DFT results

Compound  System  Theory  Remark  Emission width at 0 K (electron capture at charge +6) [eV]
m-hafnia  Mo_i center, total magnetization (μB): 0 for q = +6, 1 for q = +5  DD-r2SCAN  an unsure charge correction; such values missed their lab check  0.51